r²SCAN+rVV10 gives a neutral O interstitial in WV3SeTe7 (Cm) (36-atom cell) a max. displacement of host atoms of 0.231 Å.
DFT-r2SCAN predicts that a neutral gallium self-interstitial (Ga(i)) in rhombohedral Ga5InSb6 (R3) (supercell size: 24 atoms) has a max. displacement of host atoms of 0.184 Å.
r²SCAN+D3(BJ) gives a neutral hafnium self-interstitial (Hf(i)) in triclinic Pt2Ta2HfS10 (P-1) (supercell size: 30 atoms) a max. displacement of host atoms of 0.752 Å.
DFT-PBEsol predicts that a neutral manganese self-interstitial (Mn(i)) in orthorhombic MnCuBaSe3 (Cmcm) (supercell size: 36 atoms) has a max. displacement of host atoms of 3.557 Å.
DFT-r2SCAN gives a neutral indium-on-rhodium antisite (InRh) in hexagonal Rh6In3B2Sn2 (P-62m) (supercell size: 26 atoms) a max. displacement of host atoms of 0.269 Å.
DFT-HSE06 predicts that a neutral S-on-Se antisite in K2PbSSe (P-1) (30-atom cell) has a max. displacement of host atoms of 0.117 Å.
DFT-r2SCAN predicts that a neutral copper vacancy (VCu) (6-fold site) in hexagonal Cu2Au (P63/mmc) (supercell size: 36 atoms) has a max. displacement of host atoms of 0.137 Å.
DFT-r2SCAN predicts that a neutral sodium self-interstitial (Na(i)) in O3-TiNaS2 (R-3m) (supercell size: 28 atoms) has a max. displacement of host atoms of 0.431 Å.
DFT-r2SCAN gives a neutral fluorine interstitial (F(i)) in orthorhombic AlGa5N6 (Pmm2) (supercell size: 48 atoms) a max. displacement of host atoms of 0.170 Å.
DFT-r2SCAN predicts that a neutral O interstitial in CaSn2Sb (P4/mmm) (32-atom cell) has a max. displacement of host atoms of 0.419 Å.
DFT-r2SCAN predicts that a neutral hydrogen interstitial (H(i)) in tetragonal BiSr3S4 (I4/mmm) (supercell size: 32 atoms) has a max. displacement of host atoms of 0.612 Å.
rVV10 predicts that a neutral hydrogen interstitial (H(i)) in monoclinic V2Mo2Se7Te (Cm) (supercell size: 24 atoms) has a max. displacement of host atoms of 0.090 Å.
DFT-r2SCAN gives a neutral oxygen interstitial (O(i)) in tetragonal Al4CuRu3 (P4/mmm) (supercell size: 32 atoms) a max. displacement of host atoms of 0.228 Å.
rVV10 gives a neutral xenon interstitial (Xe(i)) in monoclinic I (P2/c) (supercell size: 32 atoms) a max. displacement of host atoms of 3.032 Å.
DFT-r2SCAN gives a neutral Sc-on-Zn antisite in ScZrZn2 (P4/mmm) (32-atom cell) a max. displacement of host atoms of 0.150 Å.
DFT-r2SCAN gives a neutral gold self-interstitial (Au(i)) in monoclinic Au2Sr2Ge3 (P21/m) (supercell size: 28 atoms) a max. displacement of host atoms of 1.054 Å.
DFT-r2SCAN gives a neutral bismuth vacancy (VBi) (site 3 of 3) in tetragonal Bi4RhLa2 (P-4m2) (supercell size: 28 atoms) a max. displacement of host atoms of 0.260 Å.
DFT-r2SCAN gives a neutral argon interstitial (Ar(i)) in trigonal MnCaF6 (P312) (supercell size: 24 atoms) a max. displacement of host atoms of 0.829 Å.
DFT-PBEsol predicts that a neutral oxygen vacancy (VO) (next to 2 Cr) in orthorhombic BiCr2WO8 (Cmmm) (supercell size: 24 atoms) has a max. displacement of host atoms of 0.865 Å.
DFT-r2SCAN predicts that a neutral nitrogen self-interstitial (N(i)) in orthorhombic WYN3 (Pmc21) (supercell size: 30 atoms) has a max. displacement of host atoms of 0.571 Å.